Simulation summary

Sc-substituted AlN in the zinc blende structure, with a Sc cation site fraction of 41.7%, fully relaxed, single Al28Sc20N48 SQS; HSE06 on r²SCAN+rVV10 geometries (remark: this method missed its lab check); calculated energy gap (counting any defect levels) 3.94 eV
polar orthorhombic (Pca21) ZrO2 with Ce on 6.25% of the cation sites, (111) film at +2% biaxial strain, one quasi-random Zr30Ce2O64 cell, uniform polarization reversal with oxygen crossing the cation planes, through Pbcm; r²SCAN (remark: the same calculation in r2SCAN+rVV10 missed its lab check; real films switch at far lower fields); intrinsic Ec from the steepest slope of the path (forward) 14.6 MV/cm; homogeneous-switching coercive field from the path's steepest slope, backward 14.8 MV/cm
am-InGaZnO4, In atom (bonded to 5 O and 1 H; to 6 O without the defect; 1.86 Å from the defect) at interstitial H (charge -1; as H on metal; nearest metals Zn at 1.7 Å, In at 1.9 Å, Zn at 2.6 Å, Zn at 3.4 Å and Ga at 3.4 Å); HSE06 on r²SCAN geometries (remark: such values missed their lab check, which had only other elements; a learned potential made the glass; usually not the lowest form at this charge); ¹¹⁵In nuclear quadrupole coupling constant (C_Q) 208 MHz
gaseous tris(tert-butyl)gallium (Ga(tBu)3), C atom (bonded to 3 H and C; one of 9 alike), molecule in vacuo; RPBE ΔSCF on r²SCAN+rVV10 geometries (remark: its lab check passed, but lacked some of these elements); EB(C 1s) (E_vac = 0, calibrated to one experimental line) 289.94 eV; carbon 1s core-electron binding energy shift (ΔCEBE) from C bonded to 4 H in gaseous CH4 -0.90 eV
a-InGaZnO (In:Ga:Zn = 4:2:3), O atom (neighbours Zn at 1.98 Å (which has 4 O), Zn at 2.00 Å (4 O), In at 2.13 Å (6 O), Zn at 2.16 Å (5 O)), pristine structure from quench run 4, 1 eV line broadening, absolute energy scale set by the measured peak of ZnO; LAK with a full core hole on r²SCAN geometries (remark: not checked against measurements; a learned potential made the glass); oxygen K-edge photoabsorption cross section at peak 1 of 3 1.07 Mb; σ_abs at O K-edge peak 2 of 3 0.70 Mb; O K-edge NEXAFS cross section at the 3rd of 3 maxima 0.50 Mb
gas-phase ion-pair formation e⁻ + Ru(EtCp)Et → Ru(EtCp)⁺ + C2H5⁻ + e⁻; r²SCAN-D4//ωB97X-D3(BJ) (remark: not checked against measurements); thermodynamic threshold energy at 0 K 9.06 eV
Mo(CH3C(CH2)(CH3)N)((CH3)3CN) dissociation to Mo((CH3)3CN) + CH3C(CH2)(CH3)N (all species adsorbed on Mo(110)); rev-vdW-DF2 (remark: the saddle has no imaginary mode on a rigid slab; the barrier may be too low, as DFT didn't follow the whole path); TS Mo···N distance (bond cleavage) 3.19 Å; total net Bader charge of the adsorbed species in the TS geometry -2.00 e; zero-point energy correction to the forward activation energy -0.05 eV
diamond cubic Si (space group Fd-3m), Bi on Si's site next to C on Si's site, charge -1, Cs but nearly C3v symmetry, local vibrational mode: the 2nd highest of 2; HSE06 at r²SCAN's lattice; harmonic vibrational frequency (64-site supercell, single k-point) 718 cm^-1